DFT results

InGa2AlP4 in #160 by vdW-DF -> calculated smallest direct gap 0.735 eV
Na2GeMoN4 in #82, +1.6% uniaxial strain along [001], other dimensions held by M06 -> calculated smallest direct gap 3.937 eV